Simulation summary

Calculations on a (100)-oriented surface of ordered Ga₀.₅Al₀.₅Sb (space group No. 115) (d_slab = 19.6 Å) with GGA-PBEsol yield a mean distance to the nearest neighbour of 2.650 Å, a distance between the film's outermost nuclei of 17.95 Å and a shortest distance between two atoms of 2.620 Å. With GGA-PBEsol, we obtain for a (112̄0)-oriented surface of NiFeAs₄ (space group No. 166) (d_slab = 8.2 Å) (remark: doubtful) a mean distance to the nearest neighbour of 2.367 Å, a distance between the film's outermost nuclei of 6.166 Å and a shortest distance between two atoms of 2.282 Å. With GGA-PBEsol, we obtain for a (100)-oriented surface of tetragonal PbBaO₃ (space group No. 140) (d_slab = 6.0 Å) a mean distance to the nearest neighbour of 2.196 Å, a distance between the film's outermost nuclei of 5.121 Å and a shortest distance between two atoms of 2.021 Å. Calculations on a (0001)-oriented surface of hexagonal close-packed Lu (d_slab = 8.0 Å) with GGA-PBEsol yield a mean distance to the nearest neighbour of 3.297 Å, a distance between the film's outermost nuclei of 5.258 Å and a shortest distance between two atoms of 3.297 Å. Calculations on a (0001)-oriented surface of Sc₂O₃ (space group No. 167) (d_slab = 7.1 Å) with GGA-PBEsol yield a mean distance to the nearest neighbour of 2.021 Å, a distance between the film's outermost nuclei of 4.594 Å and a shortest distance between two atoms of 1.949 Å. With r²SCAN, we obtain for a (100)-oriented surface of KRbS₃ (space group No. 36) (d_slab = 7.4 Å) a mean distance to the nearest neighbour of 2.512 Å, a distance between the film's outermost nuclei of 6.811 Å and a shortest distance between two atoms of 2.058 Å. Calculations on a (100)-oriented surface of LiSbTe₂ (space group No. 113) (d_slab = 3.7 Å) with GGA-PBEsol yield a mean distance to the nearest neighbour of 2.773 Å, a distance between the film's outermost nuclei of 1.573 Å and a shortest distance between two atoms of 2.770 Å. Calculations on the (100) surface of PtPdSn8 (space group C222) (6.5 Å film) with GGA-PBE yield a mean distance to the nearest neighbour of 2.780 Å, a distance between the film's outermost nuclei of 4.329 Å and a shortest distance between two atoms of 2.709 Å.